When an O atom (bonded to 3 Ga; 2.76 Å from the defect) at an O vacancy holding one H (charge -1; as H on metal; the missing O was bonded to 3 Ga; nearest metals Ga at 1.9 Å, Ga at 1.9 Å, Ga at 2.0 Å, Ga at 2.6 Å and Ga at 3.2 Å) in a-Ga$_2$O$_3$ is calculated with HSE06 on r²SCAN geometries (remark: such values missed their lab check; a learned potential made the glass; metals trap two of the electrons), the ¹⁷O NMR quadrupolar coupling parameter C_Q is 5.87 MHz. We ran HSE06 on r²SCAN geometries on an O atom (bonded to 1 Ga and 3 Zn at 1.87 to 2.15 Å) in amorphous Ga-Zn mixed oxide with a molar Ga-to-Zn ratio of 1:5 (defect-free, quenched sample 5) (remark: such values missed their lab check; a learned potential made the glass) and found that its ¹⁷O NMR quadrupolar coupling parameter C_Q is 3.14 MHz. We ran DFT (r2SCAN) on an O atom (bonded to 2 In and 1 Ga; 2.66 Å from the defect) at an O vacancy (charge +2; the missing O was bonded to 2 In and 1 Ga; nearest metals Ga at 2.1 Å, In at 2.4 Å, In at 2.4 Å, Zn at 2.9 Å and In at 3.5 Å) in amorphous In-Ga-Zn oxide (In:Ga:Zn = 10:1:1) (remark: such values missed their lab check; a learned potential made the glass) and found that its ¹⁷O NMR quadrupolar coupling parameter C_Q is 4.69 MHz and its quadrupolar asymmetry is 0.75. We ran DFT (r2SCAN) on an O atom (bonded to 1 Ga and 2 Zn; 2.96 Å from the defect) at an O vacancy (charge +2; the missing O was bonded to 1 In, 1 Ga and 2 Zn; nearest metals Ga at 2.2 Å, Zn at 2.2 Å, Zn at 2.3 Å, In at 2.5 Å and Zn at 2.9 Å) in amorphous mixed oxide of indium, gallium and zinc in the atomic proportions 1:3:6 (remark: such values missed their lab check; a learned potential made the glass) and found that its ¹⁷O NMR quadrupolar coupling parameter C_Q is 5.29 MHz and its quadrupolar asymmetry is 0.47. We ran LAK on r²SCAN geometries on an O atom (bonded to 2 In and 1 Ga; 3.56 Å from the defect) at an O vacancy holding two H (charge +2; as one H on metal and a hydroxyl; the missing O was bonded to 2 In and 1 Ga; nearest metals In at 2.0 Å, In at 2.1 Å, Ga at 2.8 Å, Ga at 3.0 Å and Ga at 3.4 Å) in amorphous mixed oxide of indium, gallium and zinc in the atomic proportions 3:2:1 (remark: such values missed their lab check; a learned potential made the glass) and found that its ¹⁷O NMR quadrupolar coupling parameter C_Q is -3.66 MHz. When an O atom (of a hydroxyl; neighbours Zn at 2.09 Å (which has 5 O), In at 2.13 Å (5 O), In at 2.49 Å (5 O); H at 1.002 Å; 1.0 Å from the defect) at interstitial H (charge -1; as a hydroxyl; nearest metals Zn at 2.3 Å, Zn at 2.4 Å, In at 2.5 Å, Zn at 2.7 Å and Ga at 2.8 Å) in amorphous mixed oxide of indium, gallium and zinc in the atomic proportions 5:1:3 is calculated with LAK on r²SCAN geometries (remark: such values missed their lab check; a learned potential made the glass; the structure isn't a minimum in HSE06; it may ionize in a larger cell; metals trap two of the electrons, and in HSE06 such forms are almost never as stable as charge +1; includes a lasting rearrangement of the glass; the sign means little, as η is near 1), the ¹⁷O NMR quadrupolar coupling parameter C_Q is -4.13 MHz and the quadrupolar asymmetry is 0.90. When an O atom (bonded to 3 In and 1 Ga at 1.87 to 2.36 Å) in amorphous In-Ga mixed oxide with a molar In-to-Ga ratio of 3:1 (defect-free, quenched sample 8) is calculated with HSE06 on r²SCAN geometries (remark: such values missed their lab check; a learned potential made the glass; the sign means little, as η is near 1), the ¹⁷O NMR quadrupolar coupling parameter C_Q is 2.10 MHz. When an O atom (bonded to 3 In and 1 Ga; 2.79 Å from the defect) at an O vacancy (charge +2; the missing O was bonded to 3 In and 1 Ga; nearest metals In at 2.3 Å, Ga at 2.4 Å, In at 2.5 Å, In at 3.2 Å and Ga at 3.5 Å) in amorphous In-Ga mixed oxide with a molar In-to-Ga ratio of 2:1 is calculated with DFT (r2SCAN) (remark: such values missed their lab check; a learned potential made the glass), the ¹⁷O NMR quadrupolar coupling parameter C_Q is -3.18 MHz and the quadrupolar asymmetry is 0.89. We ran DFT (r2SCAN) on an O atom (bonded to 1 In and 2 Ga at 1.81 to 2.10 Å) in amorphous In-Ga mixed oxide with a molar In-to-Ga ratio of 1:5 (defect-free, quenched sample 7) (remark: such values missed their lab check; a learned potential made the glass) and found that its ¹⁷O NMR quadrupolar coupling parameter C_Q is 4.95 MHz and its quadrupolar asymmetry is 0.26. When an O atom (bonded to 3 Ga at 1.84 to 1.88 Å) in amorphous Ga-Zn mixed oxide with a molar Ga-to-Zn ratio of 5:1 (defect-free, quenched sample 6) is calculated with HSE06 on r²SCAN geometries (remark: such values missed their lab check; a learned potential made the glass), the ¹⁷O NMR quadrupolar coupling parameter C_Q is 5.68 MHz. We ran LAK on r²SCAN geometries on an O atom (bonded to 5 Zn; to 4 Zn without the defect; 3.37 Å from the defect) at interstitial H (charge -1; as a hydroxyl; nearest metals Zn at 2.0 Å, Zn at 2.3 Å, Zn at 2.5 Å, Zn at 2.5 Å and Zn at 2.8 Å) in amorphous In-Zn oxide (In:Zn = 1:5) (remark: such values missed their lab check; a learned potential made the glass; it may ionize in a larger cell; metals trap two of the electrons, and in HSE06 such forms are almost never as stable as charge +1) and found that its ¹⁷O NMR quadrupolar coupling parameter C_Q is -2.05 MHz. When an O atom (bonded to 2 Ga and 1 Zn; 2.88 Å from the defect) at an O vacancy holding two H (charge 0; as two H on metals; the missing O was bonded to 3 Ga; nearest metals Ga at 2.1 Å, Ga at 2.3 Å, Ga at 2.9 Å, Zn at 3.0 Å and Ga at 3.2 Å) in amorphous mixed oxide of indium, gallium and zinc in the atomic proportions 1:4:1 is calculated with HSE06 on r²SCAN geometries (remark: such values missed their lab check; a learned potential made the glass; includes a lasting rearrangement of the glass), the ¹⁷O NMR quadrupolar coupling parameter C_Q is 5.50 MHz. We ran DFT (r2SCAN) on an O atom (bonded to 4 In; 3.32 Å from the defect) at an O vacancy with one H 4.0 Å away (charge -1; as H on metal; the missing O was bonded to 2 In and 2 Zn; the metals nearest to the vacant site are Ga at 1.6 Å, In at 1.6 Å, Zn at 2.1 Å, Ga at 3.2 Å and Zn at 3.4 Å) in amorphous In-Ga-Zn oxide (In:Ga:Zn = 3:1:1) (remark: such values missed their lab check; a learned potential made the glass; it may ionize in a larger cell; metals trap two of the electrons, and in HSE06 such forms are almost never as stable as charge +1) and found that its ¹⁷O NMR quadrupolar coupling parameter C_Q is -2.07 MHz and its quadrupolar asymmetry is 0.48. We ran LAK on r²SCAN geometries on an O atom (bonded to 3 In; 3.75 Å from the defect) at interstitial H (charge -1; as a hydroxyl; nearest metals In at 2.5 Å, In at 2.6 Å, In at 2.6 Å, In at 2.7 Å and In at 3.0 Å) in amorphous In2O3 (remark: such values missed their lab check; a learned potential made the glass; it may ionize in a larger cell; metals trap two of the electrons, and in HSE06 such forms are almost never as stable as charge +1; includes a lasting rearrangement of the glass) and found that its ¹⁷O NMR quadrupolar coupling parameter C_Q is 4.92 MHz. We ran DFT (r2SCAN) on an O atom (bonded to 3 In and 1 Zn; 2.83 Å from the defect) at interstitial H (charge +1; as a hydroxyl; nearest metals Zn at 2.4 Å, In at 2.5 Å, In at 2.6 Å, In at 2.7 Å and In at 3.0 Å) in amorphous mixed oxide of indium, gallium and zinc in the atomic proportions 5:1:6 (remark: such values missed their lab check; a learned potential made the glass; the structure isn't a minimum in HSE06) and found that its ¹⁷O NMR quadrupolar coupling parameter C_Q is -1.80 MHz and its quadrupolar asymmetry is 0.32. We ran DFT (r2SCAN) on an O atom (bonded to 1 In, 1 Ga and 2 Zn; 2.64 Å from the defect) at an O vacancy with two H 3.6 and 3.9 Å away (charge +2; as one H on metal and a hydroxyl; the missing O was bonded to 1 In and 3 Zn; the metals nearest to the vacant site are Zn at 1.7 Å, Zn at 2.2 Å, Zn at 2.2 Å, In at 2.5 Å and Zn at 3.0 Å) in amorphous mixed oxide of indium, gallium and zinc in the atomic proportions 2:1:3 (remark: such values missed their lab check; a learned potential made the glass) and found that its ¹⁷O NMR quadrupolar coupling parameter C_Q is 3.29 MHz and its quadrupolar asymmetry is 0.62. We ran DFT (r2SCAN) on an O atom (bonded to 2 Ga and 1 Zn at 1.83 to 1.97 Å) in amorphous Ga-Zn mixed oxide with a molar Ga-to-Zn ratio of 1:1 (defect-free, quenched sample 5) (remark: such values missed their lab check; a learned potential made the glass) and found that its ¹⁷O NMR quadrupolar coupling parameter C_Q is 5.30 MHz and its quadrupolar asymmetry is 0.62. We ran HSE06 on r²SCAN geometries on an O atom (bonded to 2 Ga and 1 Zn; 2.81 Å from the defect) at interstitial H (charge +1; as a hydroxyl; nearest metals Zn at 2.4 Å, In at 2.5 Å, Zn at 2.6 Å, Ga at 2.8 Å and Zn at 3.5 Å) in amorphous mixed oxide of indium, gallium and zinc in the atomic proportions 1:3:2 (remark: such values missed their lab check; a learned potential made the glass) and found that its ¹⁷O NMR quadrupolar coupling parameter C_Q is 5.75 MHz. We ran DFT (r2SCAN) on an O atom (bonded to 2 In and 1 Ga; 2.85 Å from the defect) at an O vacancy with one H 3.4 Å away (charge -1; as H on metal; the missing O was bonded to 1 Ga and 3 Zn; the metals nearest to the vacant site are Zn at 1.5 Å, Ga at 1.6 Å, Zn at 2.8 Å, Zn at 3.3 Å and Zn at 3.4 Å) in amorphous In-Ga-Zn oxide (In:Ga:Zn = 1:1:2) (remark: such values missed their lab check; a learned potential made the glass; metals trap two of the electrons, and in HSE06 such forms are almost never as stable as charge +1) and found that its ¹⁷O NMR quadrupolar coupling parameter C_Q is 4.90 MHz and its quadrupolar asymmetry is 0.15. We ran HSE06 on r²SCAN geometries on an O atom (bonded to 2 In and 2 Zn at 2.03 to 2.25 Å) (the lower in coupling of 2 such) in amorphous In-Zn mixed oxide with a molar In-to-Zn ratio of 5:1 (defect-free, quenched sample 5) (remark: such values missed their lab check; a learned potential made the glass) and found that its ¹⁷O NMR quadrupolar coupling parameter C_Q is 2.42 MHz. We ran DFT (r2SCAN) on an O atom (bonded to 3 In and 1 Zn; 2.93 Å from the defect) at an O vacancy with one H 2.3 Å away (charge -1; as H on metal; the missing O was bonded to 1 In and 3 Zn; the metals nearest to the vacant site are In at 1.5 Å, Zn at 1.7 Å, Zn at 1.9 Å, Zn at 2.4 Å and Zn at 3.4 Å) in amorphous In-Zn oxide (In:Zn = 1:1) (remark: such values missed their lab check; a learned potential made the glass; it may ionize in a larger cell; metals trap two of the electrons, and in HSE06 such forms are almost never as stable as charge +1) and found that its ¹⁷O NMR quadrupolar coupling parameter C_Q is 2.96 MHz and its quadrupolar asymmetry is 0.42. We ran LAK on r²SCAN geometries on an O atom (bonded to 3 Ga; 3.49 Å from the defect) at interstitial H (charge -1; as a hydroxyl; nearest metals Ga at 2.4 Å, In at 2.8 Å, Ga at 2.9 Å, Ga at 3.1 Å and Ga at 3.4 Å) in amorphous In-Ga oxide (In:Ga = 1:2) (remark: such values missed their lab check; a learned potential made the glass; metals trap two of the electrons, and in HSE06 such forms are almost never as stable as charge +1) and found that its ¹⁷O NMR quadrupolar coupling parameter C_Q is 5.79 MHz. When an O atom (bonded to 4 In; 2.71 Å from the defect) at an O vacancy (charge +2; the missing O was bonded to 3 In; nearest metals In at 2.4 Å, In at 2.5 Å, Zn at 2.8 Å, In at 3.2 Å and In at 3.4 Å) in amorphous In-Zn mixed oxide with a molar In-to-Zn ratio of 2:1 is calculated with HSE06 on r²SCAN geometries (remark: such values missed their lab check; a learned potential made the glass), the ¹⁷O NMR quadrupolar coupling parameter C_Q is 2.00 MHz. When an O atom (bonded to 1 Ga and 2 Zn; 3.54 Å from the defect) at interstitial H (charge -1; as a hydroxyl; nearest metals Ga at 2.4 Å, Ga at 2.6 Å, Zn at 2.6 Å, Zn at 2.8 Å and Zn at 3.0 Å) in amorphous Ga-Zn mixed oxide with a molar Ga-to-Zn ratio of 1:2 is calculated with HSE06 on r²SCAN geometries (remark: such values missed their lab check; a learned potential made the glass; metals trap two of the electrons, and in HSE06 such forms are almost never as stable as charge +1), the ¹⁷O NMR quadrupolar coupling parameter C_Q is 4.68 MHz. We ran DFT (r2SCAN) on an O atom (bonded to 2 In and 2 Zn; 2.97 Å from the defect) at an O vacancy (charge +2; the missing O was bonded to 2 In and 2 Zn; nearest metals Zn at 2.1 Å, Zn at 2.3 Å, In at 2.4 Å, In at 2.4 Å and Zn at 2.8 Å) in amorphous In-Zn mixed oxide with a molar In-to-Zn ratio of 1:2 (remark: such values missed their lab check; a learned potential made the glass; includes a lasting rearrangement of the glass) and found that its ¹⁷O NMR quadrupolar coupling parameter C_Q is -2.27 MHz and its quadrupolar asymmetry is 0.65. We ran DFT (r2SCAN) on an O atom (bonded to 1 In, 2 Ga and 1 Zn at 1.91 to 2.15 Å) in amorphous mixed oxide of indium, gallium and zinc in the atomic proportions 2:3:1 (defect-free, quenched sample 5) (remark: such values missed their lab check; a learned potential made the glass) and found that its ¹⁷O NMR quadrupolar coupling parameter C_Q is -2.22 MHz and its quadrupolar asymmetry is 0.61. We ran HSE06 on r²SCAN geometries on an O atom (bonded to 2 In and 1 Ga; 3.60 Å from the defect) at an O vacancy (charge 0; the missing O was bonded to 3 In and 1 Ga; nearest metals In at 1.7 Å, Ga at 1.8 Å, In at 2.2 Å, In at 2.6 Å and Ga at 3.0 Å) in amorphous In-Ga mixed oxide with a molar In-to-Ga ratio of 1:1 (remark: such values missed their lab check; a learned potential made the glass) and found that its ¹⁷O NMR quadrupolar coupling parameter C_Q is 4.90 MHz. When an O atom (bonded to 4 Zn at 1.92 to 2.07 Å) in amorphous In-Zn mixed oxide with a molar In-to-Zn ratio of 1:3 (defect-free, quenched sample 7) is calculated with DFT (r2SCAN) (remark: such values missed their lab check; a learned potential made the glass; the sign means little, as η is near 1), the ¹⁷O NMR quadrupolar coupling parameter C_Q is -2.12 MHz and the quadrupolar asymmetry is 0.90. We ran HSE06 on r²SCAN geometries on an O atom (neighbours Ga at 1.89 Å (which has 4 O), Ga at 1.91 Å (5 O), Ga at 1.98 Å (5 O), Zn at 2.12 Å (4 O); 3.74 Å from the defect) at an O vacancy (charge +2; the missing O was bonded to 2 Ga and 1 Zn; nearest metals Zn at 2.2 Å, Ga at 2.9 Å, Ga at 3.4 Å, Ga at 3.4 Å and Zn at 3.4 Å) in amorphous Ga-Zn mixed oxide with a molar Ga-to-Zn ratio of 2:1 (remark: such values missed their lab check; a learned potential made the glass; includes a lasting rearrangement of the glass) and found that its ¹⁷O NMR quadrupolar coupling parameter C_Q is 3.80 MHz and its quadrupolar asymmetry is 0.31. When an O atom (bonded to 3 In at 2.06 to 2.10 Å) in amorphous mixed oxide of indium, gallium and zinc in the atomic proportions 2:1:2 (defect-free, quenched sample 7) is calculated with HSE06 on r²SCAN geometries (remark: such values missed their lab check; a learned potential made the glass), the ¹⁷O NMR quadrupolar coupling parameter C_Q is 5.05 MHz. We ran HSE06 on r²SCAN geometries on an O atom (bonded to 2 In and 1 Ga; 3.36 Å from the defect) at an O vacancy (charge 0; the missing O was bonded to 2 In, 1 Ga and 1 Zn; nearest metals Zn at 1.7 Å, Ga at 2.0 Å, In at 2.4 Å, In at 2.6 Å and Ga at 3.2 Å) in amorphous In-Ga-Zn oxide (In:Ga:Zn = 4:1:1) (remark: such values missed their lab check; a learned potential made the glass) and found that its ¹⁷O NMR quadrupolar coupling parameter C_Q is 6.29 MHz. When an O atom (of a hydroxyl; neighbours Zn at 2.02 Å (which has 4 O), In at 2.22 Å (6 O), In at 2.28 Å (6 O); H at 0.989 Å; 0.99 Å from the defect) at interstitial H (charge -1; as a hydroxyl; nearest metals Zn at 2.3 Å, Ga at 2.6 Å, In at 2.7 Å, In at 2.7 Å and In at 2.8 Å) in amorphous mixed oxide of indium, gallium and zinc in the atomic proportions 1:2:1 is calculated with LAK on r²SCAN geometries (remark: such values missed their lab check; a learned potential made the glass; metals trap two of the electrons, and in HSE06 such forms are almost never as stable as charge +1; includes a lasting rearrangement of the glass), the ¹⁷O NMR quadrupolar coupling parameter C_Q is -5.03 MHz and the quadrupolar asymmetry is 0.67.